Computed values

SCAN+rVV10 gives a neutral vacant indium site (Va_In) in YInGeS4 [P2_1] (28-atom simulation cell, with respect to the elemental phases) (remark: doubtful: it includes the strain energy of another functional's geometry) a formation energy of 1.3 eV.
GGA-PBEsol gives a neutral arsenic interstitial (As_i) in Sr5Si2As [I4/mcm] (32-atom simulation cell, with respect to the elemental phases) (remark: doubtful: it relaxed to a cell whose proportions differ from the given one's by over 8%) a formation energy of -0.6 eV.
r2SCAN+SOC predicts that a neutral vacant tungsten site (Va_W) (site 3 of 3) in W7Mo5 intermetallic [Cmmm] (24-atom supercell, W-rich conditions) has a formation energy of 3.4 eV.
SevenNet-0 (machine-learned potential) predicts that a neutral O vacancy (next to 2 Ir and 4 Li) in Li3IrO4 [P-1] (32-atom cell, from the pure elements) has a formation energy of 2.5 eV.